Calculations on ordered KIrTe₀.₅Se₁.₅ [Cm, #8] with r2SCAN yield a mixing enthalpy with respect to R3̄m KIrTe₂ and R3̄m KIrSe₂ of 16.18 meV atom⁻¹.